formula  case  method  remark  result
Y-doped anatase TiO2 with 2 Y substituting for Ti and 1 oxygen vacancy per 12 formula units  energetically preferred among sampled configurations, mechanically free, P1 structure, axes a ≤ b of the anatase parent cell  PBEsol on r2SCAN+rVV10 geometries  not checked against measurements  average a-axis dynamical effective charge of titanium 6.05 e; mean Born effective charge Z*bb of Ti 5.27 e; Born effective charge along c averaged over all Ti ions 5.29 e; average a-axis dynamical effective charge of yttrium 4.21 e; mean Born effective charge Z*bb of Y 4.11 e; Born effective charge along c averaged over all Y ions 4.21 e
perovskite SrTiO3 with 1 Sr replaced by La and 1 Ti by Al in a supercell of 4 formula units  lowest-energy arrangement identified, (001) epitaxial film, biaxial misfit strain +2%, P1, apc ≤ bpc  PBEsol on r2SCAN+rVV10 geometries  not checked against measurements; for one orientation of the dopants  average a-axis dynamical effective charge of titanium 6.22 e; mean Born effective charge Z*bb of Ti 6.23 e; Born effective charge along c averaged over all Ti ions 6.63 e; average a-axis dynamical effective charge of aluminum 3.91 e; mean Born effective charge Z*bb of Al 3.93 e; Born effective charge along c averaged over all Al ions 3.98 e
Hf-alloyed SrTiO3 perovskite with 1 Hf on the Ti sublattice per 4 formula units  (001) film coherently strained to SrVO3, space group P4, pseudocubic axes with a ≤ b  PBEsol on r2SCAN+rVV10 geometries  not checked against measurements; for one orientation of the dopants  average a-axis dynamical effective charge of titanium 6.94 e; mean Born effective charge Z*bb of Ti 6.94 e; Born effective charge along c averaged over all Ti ions 5.56 e; average a-axis dynamical effective charge of oxygen -3.09 e; mean Born effective charge Z*bb of O -3.09 e; Born effective charge along c averaged over all O ions -2.79 e
rutile TiO2 supercell (8 formula units) containing 1 oxygen vacancy and 2 Sc substituting for Ti  (110) layer lattice-matched by strain to MoO2, lowest in energy of the arrangements tried, Cm space group, parent rutile cell axes with a ≤ b  PBEsol on r2SCAN+rVV10 geometries  not checked against measurements; for one orientation of the dopants  average a-axis dynamical effective charge of titanium 4.88 e; mean Born effective charge Z*bb of Ti 4.76 e; Born effective charge along c averaged over all Ti ions 5.91 e; average a-axis dynamical effective charge of scandium 3.71 e; mean Born effective charge Z*bb of Sc 3.67 e; Born effective charge along c averaged over all Sc ions 4.71 e
rutile TiO2 with 1 Be for Ti and 2 F for O in 16 formula units  lowest arrangement found, stress-free, space group P1, the ideal rutile cell's axes a ≤ b  PBEsol on r2SCAN+rVV10 geometries  not checked against measurements; the rutile cell is partly reconstructed; the rutile cell can't hold a distortion that may lower it  average a-axis dynamical effective charge of titanium 5.89 e; mean Born effective charge Z*bb of Ti 6.08 e; Born effective charge along c averaged over all Ti ions 7.00 e; average a-axis dynamical effective charge of beryllium 2.38 e; mean Born effective charge Z*bb of Be 1.78 e; Born effective charge along c averaged over all Be ions 2.75 e
rutile TiO2 with 1 Hf for Ti in 8 formula units  (110) film at 0% biaxial strain, space group C2/m, the ideal rutile cell's axes a ≤ b  PBEsol on r2SCAN+rVV10 geometries  not checked against measurements; for one orientation of the dopants  average a-axis dynamical effective charge of titanium 6.01 e; mean Born effective charge Z*bb of Ti 6.01 e; Born effective charge along c averaged over all Ti ions 7.38 e; average a-axis dynamical effective charge of hafnium 5.88 e; mean Born effective charge Z*bb of Hf 5.88 e; Born effective charge along c averaged over all Hf ions 7.05 e
rutile TiO2 with 2 Sc for Ti and 1 O vacancy in 8 formula units  lowest arrangement found, (001) film at 0% biaxial strain, space group Imm2, the ideal rutile cell's axes a ≤ b  PBEsol on r2SCAN+rVV10 geometries  not checked against measurements  average a-axis dynamical effective charge of titanium 5.36 e; mean Born effective charge Z*bb of Ti 5.36 e; Born effective charge along c averaged over all Ti ions 6.15 e; average a-axis dynamical effective charge of scandium 4.18 e; mean Born effective charge Z*bb of Sc 4.18 e; Born effective charge along c averaged over all Sc ions 4.96 e
rutile TiO2 with 1 Sc for Ti and 1 interstitial H in 8 formula units  lowest arrangement found, stress-free, space group P1, the ideal rutile cell's axes a ≤ b  PBEsol on r2SCAN+rVV10 geometries  not checked against measurements  average a-axis dynamical effective charge of titanium 5.81 e; mean Born effective charge Z*bb of Ti 5.92 e; Born effective charge along c averaged over all Ti ions 6.91 e; average a-axis dynamical effective charge of scandium 4.24 e; mean Born effective charge Z*bb of Sc 4.44 e; Born effective charge along c averaged over all Sc ions 5.20 e
perovskite SrTiO3 with 2 Y for Sr and 1 Sr vacancy in 4 formula units  lowest arrangement found, stress-free, space group Pm, pseudocubic axes a ≤ b ≤ c  PBEsol on r2SCAN+rVV10 geometries  not checked against measurements  average a-axis dynamical effective charge of titanium 6.08 e; mean Born effective charge Z*bb of Ti 6.04 e; Born effective charge along c averaged over all Ti ions 6.68 e; average a-axis dynamical effective charge of oxygen -2.88 e; mean Born effective charge Z*bb of O -2.89 e; Born effective charge along c averaged over all O ions -3.05 e
TiO2 with a rutile-type crystal structure  (111) layer strained 25% of the way to a lattice match with RuO2, symmetry C2/m, ideal rutile parent-cell axes, a ≤ b  PBEsol on r2SCAN+rVV10 geometries  not checked against measurements; its symmetry isn't settled  average a-axis dynamical effective charge of titanium 6.30 e; mean Born effective charge Z*bb of Ti 6.30 e; Born effective charge along c averaged over all Ti ions 7.62 e; average a-axis dynamical effective charge of oxygen -3.15 e; mean Born effective charge Z*bb of O -3.15 e; Born effective charge along c averaged over all O ions -3.81 e
rutile-phase TiO2 containing 2 Sc in place of Ti and 2 Cl in place of O per 8 formula units  lowest arrangement found, stress-free, space group Imma, the ideal rutile cell's axes a ≤ b  PBEsol on r2SCAN+rVV10 geometries  not checked against measurements  average a-axis dynamical effective charge of titanium 5.68 e; mean Born effective charge Z*bb of Ti 5.68 e; Born effective charge along c averaged over all Ti ions 6.59 e; average a-axis dynamical effective charge of scandium 4.12 e; mean Born effective charge Z*bb of Sc 4.12 e; Born effective charge along c averaged over all Sc ions 5.30 e
TiO2/SiO2 superlattice (rutile phase, (001) stacking)  3/3 cation-layer stacking, stress-free Amm2 structure, axes of the ideal rutile cell, a ≤ b  PBEsol on r2SCAN+rVV10 geometries  not checked against measurements  average a-axis dynamical effective charge of titanium 5.61 e; mean Born effective charge Z*bb of Ti 5.61 e; Born effective charge along c averaged over all Ti ions 5.48 e; average a-axis dynamical effective charge of silicon 4.05 e; mean Born effective charge Z*bb of Si 4.05 e; Born effective charge along c averaged over all Si ions 5.34 e
rutile TiO2  (100) film strained 50% of the way to the lattice of IrO2, space group Pnn2, the ideal rutile cell's axes  PBEsol on r2SCAN+rVV10 geometries  not checked against measurements; functionals give different space groups  average a-axis dynamical effective charge of titanium 6.38 e; mean Born effective charge Z*bb of Ti 6.34 e; Born effective charge along c averaged over all Ti ions 7.09 e; average a-axis dynamical effective charge of oxygen -3.19 e; mean Born effective charge Z*bb of O -3.17 e; Born effective charge along c averaged over all O ions -3.55 e
TiO2/HfO2 superlattice (rutile phase, (100) stacking)  repeat unit of 5 + 1 cation layers, cell fully relaxed in P2, parent rutile coordinate system  PBEsol on r2SCAN+rVV10 geometries  not checked against measurements; the rutile cell can't hold a distortion that may lower it  average a-axis dynamical effective charge of titanium 5.94 e; mean Born effective charge Z*bb of Ti 6.23 e; Born effective charge along c averaged over all Ti ions 7.48 e; average a-axis dynamical effective charge of hafnium 7.14 e; mean Born effective charge Z*bb of Hf 5.93 e; Born effective charge along c averaged over all Hf ions 6.11 e
anatase-type TiO2 containing 2 interstitial Li and 2 Ti-site In for every 8 formula units  energetically preferred among sampled configurations, mechanically free, P1 structure, axes a ≤ b of the anatase parent cell  PBEsol on r2SCAN+rVV10 geometries  not checked against measurements  average a-axis dynamical effective charge of titanium 5.69 e; mean Born effective charge Z*bb of Ti 5.52 e; Born effective charge along c averaged over all Ti ions 5.13 e; average a-axis dynamical effective charge of indium 3.96 e; mean Born effective charge Z*bb of In 3.70 e; Born effective charge along c averaged over all In ions 3.74 e
perovskite (SrTiO3)_4 cell with Zn occupying 1 and Ta occupying 2 of the Ti positions  most stable configuration found, fully relaxed, P1 symmetry, pseudocubic a ≤ b ≤ c  PBEsol on r2SCAN+rVV10 geometries  not checked against measurements  average a-axis dynamical effective charge of titanium 6.91 e; mean Born effective charge Z*bb of Ti 6.81 e; Born effective charge along c averaged over all Ti ions 6.99 e; average a-axis dynamical effective charge of zinc 2.84 e; mean Born effective charge Z*bb of Zn 2.87 e; Born effective charge along c averaged over all Zn ions 2.84 e
a (101) superlattice of rutile TiO2 and SnO2  1 and 1 cation planes in turn, stress-free, space group Pc, the ideal rutile cell's axes  PBEsol on r2SCAN+rVV10 geometries  not checked against measurements  average a-axis dynamical effective charge of titanium 5.83 e; mean Born effective charge Z*bb of Ti 6.04 e; Born effective charge along c averaged over all Ti ions 6.36 e; average a-axis dynamical effective charge of tin 4.23 e; mean Born effective charge Z*bb of Sn 4.24 e; Born effective charge along c averaged over all Sn ions 5.28 e
perovskite SrTiO3 with 1 Ba for Sr in 4 formula units  stress-free, space group Pm, pseudocubic axes a ≤ b ≤ c  PBEsol on r2SCAN+rVV10 geometries  not checked against measurements; a lower form of the perovskite cell exists  average a-axis dynamical effective charge of titanium 7.09 e; mean Born effective charge Z*bb of Ti 6.88 e; Born effective charge along c averaged over all Ti ions 6.88 e; average a-axis dynamical effective charge of oxygen -3.23 e; mean Born effective charge Z*bb of O -3.17 e; Born effective charge along c averaged over all O ions -3.17 e
rutile TiO2 with 1 Ge for Ti in 8 formula units  (101) film clamped to the lattice of MoO2, space group P1, the ideal rutile cell's axes  PBEsol on r2SCAN+rVV10 geometries  not checked against measurements  average a-axis dynamical effective charge of titanium 4.99 e; mean Born effective charge Z*bb of Ti 5.35 e; Born effective charge along c averaged over all Ti ions 7.18 e; average a-axis dynamical effective charge of germanium 4.74 e; mean Born effective charge Z*bb of Ge 4.68 e; Born effective charge along c averaged over all Ge ions 5.43 e
rutile TiO2 with 1 Ca for Ti and 2 Ta for Ti in 8 formula units  lowest arrangement found, stress-free, space group Cm, the ideal rutile cell's axes a ≤ b  PBEsol on r2SCAN+rVV10 geometries  not checked against measurements  average a-axis dynamical effective charge of titanium 5.53 e; mean Born effective charge Z*bb of Ti 5.53 e; Born effective charge along c averaged over all Ti ions 6.70 e; average a-axis dynamical effective charge of tantalum 7.49 e; mean Born effective charge Z*bb of Ta 7.49 e; Born effective charge along c averaged over all Ta ions 7.54 e
anatase TiO2 supercell of 16 formula units with 1 Al substituting for Ti and 1 F for O  zero-stress geometry in Pm, lowest-energy atomic arrangement found, directions of the perfect anatase cell, taking a ≤ b  PBEsol on r2SCAN+rVV10 geometries  not checked against measurements  average a-axis dynamical effective charge of titanium 6.31 e; mean Born effective charge Z*bb of Ti 6.44 e; Born effective charge along c averaged over all Ti ions 5.53 e; average a-axis dynamical effective charge of aluminum 3.36 e; mean Born effective charge Z*bb of Al 3.75 e; Born effective charge along c averaged over all Al ions 3.68 e
Hf-alloyed SrTiO3 perovskite with 1 Hf on the Ti sublattice per 4 formula units  (111)-oriented P1 film, misfit strain um = -2%, pseudocubic lattice vectors ordered a ≤ b ≤ c  PBEsol on r2SCAN+rVV10 geometries  not checked against measurements; for one orientation of the dopants  average a-axis dynamical effective charge of titanium 6.85 e; mean Born effective charge Z*bb of Ti 6.88 e; Born effective charge along c averaged over all Ti ions 6.59 e; average a-axis dynamical effective charge of oxygen -3.08 e; mean Born effective charge Z*bb of O -3.09 e; Born effective charge along c averaged over all O ions -3.05 e
perovskite SrTiO3 with 1 Ti replaced by Mg and 2 Sr by La in a supercell of 8 formula units  most stable configuration found, fully relaxed, P1 symmetry, pseudocubic a ≤ b ≤ c  PBEsol on r2SCAN+rVV10 geometries  not checked against measurements  average a-axis dynamical effective charge of titanium 6.59 e; mean Born effective charge Z*bb of Ti 6.53 e; Born effective charge along c averaged over all Ti ions 6.55 e; average a-axis dynamical effective charge of magnesium 2.57 e; mean Born effective charge Z*bb of Mg 2.59 e; Born effective charge along c averaged over all Mg ions 2.60 e
rutile-phase TiO2 containing 1 La in place of Ti and 1 F in place of O per 8 formula units  most stable of the configurations tested, unstressed P1 structure, axes as in ideal rutile with a ≤ b  PBEsol on r2SCAN+rVV10 geometries  not checked against measurements; the rutile cell is partly reconstructed  average a-axis dynamical effective charge of titanium 5.18 e; mean Born effective charge Z*bb of Ti 5.17 e; Born effective charge along c averaged over all Ti ions 6.29 e; average a-axis dynamical effective charge of lanthanum 4.32 e; mean Born effective charge Z*bb of La 4.13 e; Born effective charge along c averaged over all La ions 5.03 e